Computed values

[r²SCAN] Mg₂SbSe (space group R3̄m, rhombohedral): states at Fermi level with spin-orbit coupling = 0.26 per eV per atom
[r²SCAN] AlRu₃Ta₂ (space group P4/mmm, tetragonal): states at Fermi level with spin-orbit coupling = 0.57 per eV per atom, cohesive energy with spin-orbit coupling = 6.77 eV/atom